Computed values

When TaC (tantalum(IV) carbide) (P6$_3$/mmc, no. 194) (compare: structure) is calculated with PBEsol against the same structure, the ΔE (PBEsol) with respect to the trial's reported lower-lying structure is 57 meV atom⁻¹.
When Gd(OH)$_3$ (gadolinium trihydroxide) (P2$_1$, no. 4) (compare: structure) is calculated with PBEsol against the same structure, the ΔE (PBEsol) with respect to the trial's reported lower-lying structure is 26 meV atom⁻¹.